Computed values

TiTaGe [I4/mmm], Zr-for-Ta substitution (Zr_{Ta}), 1 out of 10 by r2SCAN -> ΔE_sub 0.26 eV
Bi3SbS2Te4 [Pm], P-for-Sb substitution (P_{Sb}), 1 out of 4 by SCAN+rVV10 (remark: doubtful: it includes the strain energy of another functional's geometry) -> ΔE_sub 0.68 eV